DFT results

Ac2SnBr8 (#12) by r2SCAN+rVV10 -> mean Ac Bader volume 24.8 Å³, mean Sn Bader volume 23.7 Å³, mean Br Bader volume 37.1 Å³
BaSrSn4 (#10) by r²SCAN -> mean Ba Bader volume 30.0 Å³, mean Sr Bader volume 22.3 Å³, mean Sn Bader volume 38.7 Å³
GaCr5S8 (#8) by r²SCAN -> mean Ga Bader volume 24.6 Å³, mean Cr Bader volume 9.5 Å³, mean S Bader volume 23.0 Å³
Li4GaRh3O8 (#166) by r²SCAN -> mean Li Bader volume 3.0 Å³, mean Ga Bader volume 7.0 Å³, mean Rh Bader volume 11.7 Å³, mean O Bader volume 11.8 Å³
Ir5Pt (#123) by r²SCAN -> mean Ir Bader volume 14.3 Å³, mean Pt Bader volume 15.1 Å³
AgPuBr4 (#12) by r2SCAN+rVV10 -> mean Ag Bader volume 20.3 Å³, mean Pu Bader volume 21.1 Å³, mean Br Bader volume 36.0 Å³
Na2Te2O5 (C2/c) by r²SCAN -> mean Na Bader volume 8.6 Å³, mean Te Bader volume 19.1 Å³, mean O Bader volume 16.3 Å³
SmBiW2O9 (#62) by r²SCAN -> mean Sm Bader volume 15.0 Å³, mean Bi Bader volume 20.3 Å³, mean W Bader volume 9.7 Å³, mean O Bader volume 14.4 Å³
Cs2BH4 (#11) by r2SCAN+rVV10 -> mean Cs Bader volume 62.4 Å³, mean B Bader volume 4.3 Å³, mean H Bader volume 12.9 Å³
RhSi2O(PO4)3 (#150) by r²SCAN -> mean Rh Bader volume 11.7 Å³, mean Si Bader volume 2.7 Å³, mean P Bader volume 2.8 Å³, mean O Bader volume 16.3 Å³
PdPtCuGe (F-43m) by r²SCAN -> mean Pd Bader volume 15.1 Å³, mean Pt Bader volume 18.0 Å³, mean Cu Bader volume 10.4 Å³, mean Ge Bader volume 12.5 Å³
Ti6MoAl3 (#11) by r²SCAN -> mean Ti Bader volume 12.9 Å³, mean Mo Bader volume 24.2 Å³, mean Al Bader volume 20.7 Å³
Au5GaBi (P4/mmm) by r²SCAN -> mean Au Bader volume 20.6 Å³, mean Ga Bader volume 12.9 Å³, mean Bi Bader volume 25.9 Å³
Cs3In5Ga4 (I-4m2) by r²SCAN -> mean Cs Bader volume 37.4 Å³, mean In Bader volume 30.5 Å³, mean Ga Bader volume 27.6 Å³
Ca2Zn (#139) by r²SCAN -> mean Ca Bader volume 19.9 Å³, mean Zn Bader volume 51.0 Å³
Ca6IrTe2 (#189) by r2SCAN+rVV10 -> mean Ca Bader volume 16.6 Å³, mean Ir Bader volume 62.3 Å³, mean Te Bader volume 51.1 Å³